compound & symmetry & system & method & mean distance to the nearest neighbour [Å] & shortest distance from Si to its first shell of neighbours [Å] & longest distance from Si to its first shell of neighbours [Å] \\
\hline
ZnSiO3 & Ibam & uniaxially strained by +1.5% along [100], zero transverse strain & PBEsol & 1.695 & 1.631 & 1.636 \\